{"formula": "tetragonal ZrRhAl5", "sg": "P4/mmm", "xc": "r²SCAN", "enthalpy of formation [eV atom⁻¹]": -0.7}
{"formula": "TiCo2CuAlGa", "sg": "Pmm2", "case": "Pmm2 order with 50% unlike pairs", "xc": "r²SCAN", "enthalpy of formation [eV atom⁻¹]": -0.3}
{"formula": "tetragonal TaFeRh6", "sg": "P4/mmm", "xc": "SevenNet-l3i5 (machine-learned potential)", "enthalpy of formation [eV atom⁻¹]": -0.3}
{"formula": "rhombohedral Ca4CoSe5", "sg": "R-3m", "xc": "r²SCAN", "enthalpy of formation [eV atom⁻¹]": -1.8}
{"formula": "monoclinic Mg2Nb2O7", "sg": "C2/m", "xc": "SOGGA", "remark": "doubtful: it includes the strain energy of another functional's geometry", "enthalpy of formation [eV atom⁻¹]": -2.7}
{"formula": "triclinic Si2SO3", "sg": "P1", "case": "P1 atomic arrangement with 42% mixed pairs", "xc": "r²SCAN", "enthalpy of formation [eV atom⁻¹]": -2.4}
{"formula": "hexagonal Ta5AlC2", "sg": "P-6m2", "xc": "r²SCAN", "enthalpy of formation [eV atom⁻¹]": -0.5}
{"formula": "trigonal ordered Mg0.5Zn0.5MoP2", "sg": "P-3m1", "xc": "MACE-MPA-0 (machine-learned potential)", "enthalpy of formation [eV atom⁻¹]": -0.4}
{"formula": "triclinic C14H12N2Se4", "sg": "P-1", "xc": "LDA", "remark": "doubtful: it includes the strain energy of another functional's geometry", "enthalpy of formation [eV atom⁻¹]": 0.0}
{"formula": "Ni3B", "sg": "I-42m", "xc": "r²SCAN", "enthalpy of formation [eV atom⁻¹]": -0.2, "observed": "Ni3B (orthorhombic, Pnma): formation enthalpy = -88.9 kJ/mol (298 K)"}
{"formula": "rhombohedral Sc2V3Rh", "sg": "R-3m", "xc": "AM05", "enthalpy of formation [eV atom⁻¹]": -0.2}
{"formula": "cubic Rb2AgNiF6", "sg": "Fm-3m", "xc": "r²SCAN", "enthalpy of formation [eV atom⁻¹]": -2.4}
{"formula": "monoclinic Nb3Ni2Si3Ge", "sg": "Cm", "xc": "PBEsol", "enthalpy of formation [eV atom⁻¹]": -0.6}
{"formula": "monoclinic Cu2CdGeSe2Te2", "sg": "C2", "xc": "HSE06", "enthalpy of formation [eV atom⁻¹]": -0.4}
{"formula": "CaMo2O4", "sg": "I41/amd", "xc": "LDA", "remark": "doubtful: it includes the strain energy of another functional's geometry", "enthalpy of formation [eV atom⁻¹]": -2.4}
{"formula": "Au2CoSn", "sg": "F-43m", "xc": "rev-vdW-DF2", "enthalpy of formation [eV atom⁻¹]": 0.2}
{"formula": "orthorhombic Sc4NbP5", "sg": "Immm", "xc": "SevenNet-l3i5 (machine-learned potential)", "enthalpy of formation [eV atom⁻¹]": -1.4}
{"formula": "cubic TaIrCoZn", "sg": "F-43m", "xc": "RPA@PBEsol", "remark": "doubtful: it includes the strain energy of another functional's geometry", "enthalpy of formation [eV atom⁻¹]": -0.4}
{"formula": "monoclinic Al5GaPN2Sb3", "sg": "Cm", "xc": "SG4", "enthalpy of formation [eV atom⁻¹]": -0.2}
{"formula": "orthorhombic Li2NaTaSe2S2", "sg": "Fmm2", "xc": "PBEsol", "enthalpy of formation [eV atom⁻¹]": -1.0}
{"formula": "C18H15BrF3NO", "sg": "P1", "xc": "SevenNet-l3i5+D3(BJ) (machine-learned potential)", "enthalpy of formation [eV atom⁻¹]": -0.3}
{"formula": "orthorhombic Ga6AlN3As4", "sg": "Imm2", "xc": "r²SCAN", "enthalpy of formation [eV atom⁻¹]": -0.3}
{"formula": "rhombohedral CrFeCo4Al2", "sg": "R-3m", "xc": "MACE-MPA-0 (machine-learned potential)", "enthalpy of formation [eV atom⁻¹]": -0.3}
{"formula": "orthorhombic Ga6P4SbAs", "sg": "C222", "xc": "PBEsol+D3(BJ)", "remark": "doubtful: it includes the strain energy of another functional's geometry", "enthalpy of formation [eV atom⁻¹]": -0.3}
{"formula": "triclinic SnC2N2Se2", "sg": "P-1", "xc": "LAK", "remark": "doubtful: it includes the strain energy of another functional's geometry", "enthalpy of formation [eV atom⁻¹]": 0.2}
{"formula": "triclinic K2SrZn2Se3S", "sg": "P-1", "xc": "SevenNet-0 (machine-learned potential)", "enthalpy of formation [eV atom⁻¹]": -1.2}
{"formula": "trigonal PtCu2Al3", "sg": "P-3m1", "xc": "RPA@r²SCAN", "enthalpy of formation [eV atom⁻¹]": -0.5}
{"formula": "tetragonal HfNbO4", "sg": "I-4m2", "xc": "PBEsol", "enthalpy of formation [eV atom⁻¹]": -3.1}
{"formula": "Laves phase RbBi2", "xc": "MACE-MPA-0 (machine-learned potential)", "enthalpy of formation [eV atom⁻¹]": -0.3}
{"formula": "CoPd4Zn", "sg": "P4/mmm", "xc": "SCAN+rVV10", "remark": "doubtful: it includes the strain energy of another functional's geometry", "enthalpy of formation [eV atom⁻¹]": -0.2}
{"formula": "monoclinic HfSnPt2Se8", "sg": "P2/m", "xc": "r²SCAN+rVV10", "enthalpy of formation [eV atom⁻¹]": -0.7}
{"formula": "tetragonal ordered HgSn0.5Si0.5As2", "sg": "I-42m", "xc": "PBEsol", "enthalpy of formation [eV atom⁻¹]": 0.0}